Calculated properties

bare NiSi(010), in the setting Pnma, whose b is the shortest axis, surface Si atom (bonded to 4 Ni and Si, and to P of the adsorbate; 0.1 Å above the adsorbate-free surface's top heavy atom; one of 2 alike) beside intact adsorbed PCl3, coverage 0.89 per nm²
functional: r2SCAN on r2SCAN+rVV10 geometries
remark: the thin slab distorts; the surface is metastable, as it has a lower form; at best metastable, as a reacted form is lower
ground-state q_Bader(Si): 0.54 e
QTAIM charge of Si in the presence of the core hole, including the hole's charge: -0.36 e
spread of initial-state Si 2p3/2 binding-energy shifts over like sites (maximum minus minimum): 0.20 eV

bare β-Si3N4 (0001) surface, surface Si atom (bonded to 3 N, and to N of the adsorbate; 0.2 Å below the adsorbate-free surface's top heavy atom; Si-N 1.63 to 1.78 Å, Si-adsorbate N 1.86 Å) beside intact adsorbed SiH2(NHtBu)2, coverage = 0.67/nm2
functional: r2SCAN on r2SCAN+rVV10 geometries
remark: the surface is metastable, as it has a lower form; partly dissociated, with a bond stretched by over 18%; at best metastable, as a reacted form is lower
ground-state q_Bader(Si): 3.04 e
QTAIM charge of Si in the presence of the core hole, including the hole's charge: 2.93 e

Si0.5Ge0.5(100)-p(2×2) (clean, asymmetric-dimer model), surface Si atom (bonded to 3 Ge, and to O of the adsorbate; 1.6 Å below the adsorbate-free surface's top heavy atom) beside adsorbed atomic O, coverage = 0.82/nm2
functional: r2SCAN on r2SCAN+rVV10 geometries
remark: one random arrangement of the alloy; a bond of the surface opens
ground-state q_Bader(Si): 1.06 e
QTAIM charge of Si in the presence of the core hole, including the hole's charge: 0.36 e

Si(100)-(2×1), with one NH2 and one H on each dimer, and every NH2 on the same side of the row, surface Si atom (bonded to N and 2 Si, and to O of the adsorbate; 1.5 Å below the adsorbate-free surface's top heavy atom) beside reacted hexafluoroacetylacetone (enol) (inserted into a surface Si-Si bond), coverage 0.85 per nm²
functional: r2SCAN on r2SCAN+rVV10 geometries
remark: other products may be lower
ground-state q_Bader(Si): 1.59 e
QTAIM charge of Si in the presence of the core hole, including the hole's charge: 0.79 e

4H-SiC, Ag substituting for Si, 4H polytype, charge -3, on the Si site with 4 C at 1.88 to 1.89 Å, atom: Si with 4 C at 1.79 to 1.91 Å, 3.2 Å from the defect
functional: r²SCAN
Si Bader charge q (ground state): 2.74 e
defect-induced change in the Bader charge on silicon: 0.01 e

V2N (P-31m, trigonal), Si substituting for N, energetically preferred site among the inequivalent ones
functional: r²SCAN
partial charge on silicon from Bader analysis: -1.12 e
magnetic moment on the Si atom: 0 μ_B
defect relaxation volume: 13.3 Å^3
minimum Si-V distance: 2.23 Å

adsorbate-free Cu(100), Si atom (bonded to N and 3 C) of intact adsorbed SiMe3(NMe2), coverage = 0.99/nm2
functional: r2SCAN on r2SCAN+rVV10 geometries
remark: the hole is probably overscreened in this small cell
QTAIM charge of Si in the presence of the core hole, including the hole's charge: 2.07 e
number of electrons gained by the adsorbate on core-hole formation from Bader analysis, which overestimates the charge transfer: 0.35

1 ML H(fcc)/Ru(0001), Si atom (in a molecule with no bond to the surface; bonded to N and 3 C) of intact adsorbed SiMe3(NMe2), coverage = 0.99/nm2
functional: r2SCAN on r2SCAN+rVV10 geometries
remark: the hole is probably overscreened in this small cell
QTAIM charge of Si in the presence of the core hole, including the hole's charge: 2.15 e
number of electrons gained by the adsorbate on core-hole formation from Bader analysis, which overestimates the charge transfer: 0.21

adsorbate-free Rh(111), Si atom (in C3H9Si; bonded to 3 C, and to Rh of the surface) of the adsorbed product of the step SiMe3(NMe2) → SiMe3* + NMe2*, coverage = 1.01/nm2
functional: r2SCAN on r2SCAN+rVV10 geometries
remark: the product may have lower forms
ground-state q_Bader(Si): 2.44 e
QTAIM charge of Si in the presence of the core hole, including the hole's charge: 1.39 e
number of electrons gained by the adsorbate on core-hole formation from Bader analysis, which overestimates the charge transfer: 1.08

bare zinc-blende ZnS(110), Si atom (bonded to 3 C and Cl) of intact adsorbed SiMe3Cl, coverage = 0.82/nm2
functional: r2SCAN on r2SCAN+rVV10 geometries
ground-state q_Bader(Si): 2.79 e
QTAIM charge of Si in the presence of the core hole, including the hole's charge: 1.86 e
number of electrons gained by the adsorbate on core-hole formation from Bader analysis, which overestimates the charge transfer: 0.11

zinc-blende InP (F-43m), Si on In's site next to a vacancy of In, charge -2, atom: Si with 4 P at 2.23 to 2.31 Å, part of the defect
functional: r²SCAN
Si Bader charge q (ground state): 1.82 e

bare wurtzite ZnO(10-10) surface, Si atom (in H2ISi; bonded to 2 H and I, and to O of the surface) of reacted SiH2I2 (split into H2ISi (on O and Zn) and I (on Zn)), coverage = 0.75/nm2
functional: r2SCAN on r2SCAN+rVV10 geometries
remark: other products may be lower
ground-state q_Bader(Si): 2.65 e
QTAIM charge of Si in the presence of the core hole, including the hole's charge: 1.93 e
number of electrons gained by the adsorbate on core-hole formation from Bader analysis, which overestimates the charge transfer: 0.36

α-cristobalite SiO2(101) with a surface OCH3 density of 4.9 nm⁻², Si atom (in C3H9Si; bonded to 3 C, and to O of the surface) of reacted SiMe3(NMe2) (split into C3H9Si (on O) and C3H9N (with CH3 from the slab, with no bond to the surface)), coverage = 0.61/nm2
functional: r2SCAN on r2SCAN+rVV10 geometries
remark: other products may be lower
ground-state q_Bader(Si): 2.91 e
QTAIM charge of Si in the presence of the core hole, including the hole's charge: 2.22 e
number of electrons gained by the adsorbate on core-hole formation from Bader analysis, which overestimates the charge transfer: 0.21

bare Co(0001), Si atom (in SiH; bonded to H, and to 3 Co of the surface) of the adsorbed product of the step SiH3* → SiH2* + H* (earlier: SiH4 dissociates at its bond to H), coverage 1.19 per nm²
functional: r2SCAN on r2SCAN+rVV10 geometries
remark: the product may have lower forms
ground-state q_Bader(Si): 1.31 e
QTAIM charge of Si in the presence of the core hole, including the hole's charge: 0.22 e
number of electrons gained by the adsorbate on core-hole formation from Bader analysis, which overestimates the charge transfer: 1.75

TaN (P-62m), Si migration by the interstitial mechanism
functional: r²SCAN
Q_B(Si, TS) from Bader charge analysis: 1.31 e
Si magnetic moment at the saddle point: 0 μ_B
saddle-point relaxation volume: 16.5 Å^3
shortest Si-N interatomic distance at the saddle point: 1.72 Å
shortest Si-Ta interatomic distance at the saddle point: 2.19 Å

Pt2Si (I4/mmm, tetragonal)
functional: r²SCAN
Bader atomic charge on Si, site with 8 Pt neighbours: 1.61 e

TiN (Fm-3m), Si on Ti's site at the coherent twin boundary through the cations on (111)
functional: r²SCAN
Bader charge on Si at the site closest to the fault plane: 2.38 e

Ge, Si-Si pair (Si_Ge–Si_Ge), at the measured lattice, charge 0, atom: Si with 1 Si at 2.37 Å and 3 Ge at 2.41 Å, part of the defect
functional: r²SCAN
Si Bader charge q (ground state): 0.28 e

Mo(110), with half a layer of O in threefold hollows (2×1), Si atom (in SiH3; bonded to 3 H, and to O of the surface) of the adsorbed product of the step SiH3(NiPr2) → SiH3* + NiPr2*, coverage 0.89 per nm²
functional: r2SCAN on r2SCAN+rVV10 geometries
remark: the product may have lower forms
ground-state q_Bader(Si): 2.75 e
QTAIM charge of Si in the presence of the core hole, including the hole's charge: 2.07 e
number of electrons gained by the adsorbate on core-hole formation from Bader analysis, which overestimates the charge transfer: 0.60

bixbyite Y2O3, Hf-Si pair (Hf_Y–Si_Y), charge 0, on the Y site with 6 O at 2.25 to 2.33 Å, atom: Si with 3 O at 1.70 to 1.71 Å and 3 Y at 2.91 to 3.02 Å, part of the defect
functional: r²SCAN
Si Bader charge q (ground state): 1.84 e

TiSi2(001) (Strukturbericht C54, clean surface), surface Si atom (bonded to 2 Si and 4 Ti, and to S of the adsorbate; level with the adsorbate-free surface's top heavy atom) beside intact adsorbed SO2, coverage = 0.64/nm2
functional: r2SCAN on r2SCAN+rVV10 geometries
remark: the thin slab distorts; the surface is metastable, as it has a lower form; at best metastable, as a reacted form is lower
ground-state q_Bader(Si): -0.14 e
QTAIM charge of Si in the presence of the core hole, including the hole's charge: -0.83 e

fluorinated β-phase Ga2O3(010) with terminal and bridging F densities of 2.9 and 8.7 per nm², Si atom (in C3H9Si; bonded to 3 C, and to F of the surface) of reacted SiMe3Cl (split into C3H9Si (on F) and Cl (on Ga)), coverage = 0.73/nm2
functional: r2SCAN on r2SCAN+rVV10 geometries
remark: the surface is metastable, as it has a lower form; other products may be lower
ground-state q_Bader(Si): 2.88 e
QTAIM charge of Si in the presence of the core hole, including the hole's charge: 2.09 e
number of electrons gained by the adsorbate on core-hole formation from Bader analysis, which overestimates the charge transfer: 0.17

amorphous Si2N2O slab with 1.7 NH2/nm², 3.4 OH/nm² and 3.4 NH/nm² on its surface, surface Si atom (bonded to O and 3 N, and to O of the adsorbate; 2.0 Å below the adsorbate-free surface's top heavy atom) beside intact adsorbed MeCHO, coverage = 0.85/nm2
functional: r2SCAN on r2SCAN+rVV10 geometries
remark: one small patch, and a learned potential made the glass; the surface is metastable, as it has a lower form; at best metastable, as a reacted form is lower
ground-state q_Bader(Si): 3.13 e
QTAIM charge of Si in the presence of the core hole, including the hole's charge: 3.07 e